Q: What does r2SCAN+U+rVV10 give for an α-copper(II) iodate(011) slab (remark: may be polar)?
A: The surface energy per unit area is 0.66 J m⁻².

Q: What does HSE06, as a correction to r2SCAN give for a monoclinic indium vanadate(001) slab in #12 (against: SiC) (remark: from the mean of two faces 0.8 eV apart)?
A: The IP (HSE06) is 8.88 eV and the E_vac − E_C (HSE06) is 4.20 eV.

Task: estimate the r2SCAN+rVV10 result for a Sc3Cu2Ga(10-18) slab in #164.
Answer: workfunction 3.56 eV

Task: estimate the HSE06, as a correction to r2SCAN+rVV10 result for a SmMoO4Cl(001) slab in #12 (remark: 4f levels left out).
Answer: IP (HSE06) 8.80 eV and E_vac − E_C (HSE06) 4.89 eV

Q: What does r²SCAN give for a Mn2Pd4InSb(01-18) slab in #166?
A: The surface energy per unit area is 1.05 J m⁻².

Task: estimate the the study of adsorption in HSE06+D4 (starting from r2SCAN's structures) result for an orthorhombic Ag8GeS6(100) slab.
Answer: energy of adsorption of CO from the D4-corrected HSE06 hybrid functional -0.37 eV

Task: estimate the r²SCAN result for the (11-21) surface of HoAuIn in P-62m.
Answer: DFT-r2SCAN adsorption energy of atomic hydrogen -0.618 eV, E_ads of CO (r2SCAN) -1.32 eV and r2SCAN adsorption energy of H relative to that of CO 0.70 eV

Q: What does the study of doping limits (r2SCAN+rVV10, against HSE06's band edges) give for Na4TeO5 in #2?
A: The E_CBM − E_pin for n-type doping is -0.47 eV and the p-type dopability limit above the valence band edge is 0.74 eV.

Q: What does r²SCAN give for Ti5Nb3 in #25?
A: The density is 6.08 g/cc, the energy above the convex hull of competing phases is 54 meV per atom, the cohesive energy of the solid is 5.29 eV per atom and the total DOS at the Fermi energy is 1.14 per eV per atom.

Q: What does RPBE give for the (001) surface of MgPd5S in P4/mmm?
A: The RPBE-calculated oxygen adsorption energy ΔE_O* is 1.38 eV, the RPBE adsorption energy of CO is -1.21 eV and the RPBE adsorption energy difference ΔE_O − ΔE_CO is 2.585 eV.

Q: What does r2SCAN+rVV10 give for V5S8 in C2/m?
A: The magnetization M is 0.00 μB/atom.

Task: estimate the r2SCAN+rVV10 result for Mg4HgSe5 in #119.
Answer: hydrogenic donor binding energy 40.6 meV, effective Bohr radius of a hydrogenic donor 19.8 angstrom and static relative permittivity ε_r screening a point charge 9.1

Q: What does r²SCAN give for Ge2SeS in #11?
A: The magnetization M is 0.00 μB/atom.

Task: estimate the r²SCAN result for MgGeTeO6 in #102.
Answer: density 5.75 g/cc, energy above the convex hull of competing phases 6 meV per atom and cohesive energy of the solid 4.55 eV per atom

Task: estimate the the study of a defect in HSE06 (with r2SCAN's lattice and size correction) result for substitutional W on the Al site in strontium thioaluminate in #70.
Answer: E_C − E_D (HSE06) 2.52 eV, acceptor transition level of the defect above the valence band maximum (HSE06) 3.82 eV and HSE06 depth of the defect's deepest level from the nearer band edge 2.29 eV

Q: What does r2SCAN+rVV10 give for CsTl2Bi2Br9 in P-3m1?
A: The atomic volume is 36.6 Å^3/atom.